Calculated properties

Crystal & Space group & Functional & Result \\
\hline
orthorhombic AgBiPdSe3 & #19 & r²SCAN+rVV10 & energy above hull 31 meV/atom; cohesive energy 3.37 eV/atom; density 7.77 g/cm³; formation energy with spin-orbit coupling -0.283 eV/atom \\
CaYAgAl & F-43m & r²SCAN & states at the Fermi level per eV per atom of its element (Ca 3d) 0.38; states at the Fermi level per eV per atom of its element (Y 4d) 0.81; states at the Fermi level per eV per atom of its element (Ag 4d) 0.077; states at the Fermi level per eV per atom of its element (Al 3p) 0.77 \\
Sc5Au4In & P4/mmm & r²SCAN & theoretical band gap 0.00 eV \\
orthorhombic ScHf2Sb & #63 & r²SCAN & field gradient Vzz (Sc) -3.36 ×10²¹ V/m²; field gradient's asymmetry (Sc) 0.04; quadrupole coupling size (Sc) 17.9 MHz; highest NQR line (Sc) 3.83 MHz; field gradient Vzz (Sb) -0.65 ×10²¹ V/m²; field gradient's asymmetry (Sb) 0.00 \\